DFT results

WC gives Na₂TlPS₄ (space group I4̄2m, No. 121) a calculated band gap E_g of 2.61 eV.
DFT-r2SCAN predicts that PtZnGe₄N₄ (space group P4₂/mcm, No. 132) has a calculated band gap E_g of 1.82 eV.